First-principles data

At the HSE06-D3(BJ)//r2SCAN+rVV10 level, the etch step *AlF + *O + HF(g) + HF(g) → *AlF-F + *O-H + HF(g) (HF splitting its H-F bond over AlF and O, with a second HF as the proton's relay) on a-Al₂O₃ with F at an areal density of 7.2 × 10¹⁴ cm⁻² (at a site with one Al whose initial F bond is 1.78 Å and whose O bonds are 1.80, 1.88, 1.88 and 1.88 Å, lateral cell area 1.11 nm²) (remark: one patch of a glass that a learned potential made; one site of one small amorphous model; the surface is metastable, as it has a lower form) shows a calculated gap of the thin slab with its surface states (before the step) of 5.53 eV, a highest occupied level of the slab (before the step, relative to vacuum) of -9.30 eV, a lowest unoccupied level of the slab (before the step, relative to vacuum) of -3.77 eV, a calculated gap of the thin slab with its surface states (at the transition state) of 5.71 eV, a calculated gap of the thin slab with its surface states (after the step, with any gaseous product gone) of 5.74 eV and a highest occupied level of the slab (after the step, with any gaseous product gone, relative to vacuum) of -9.91 eV.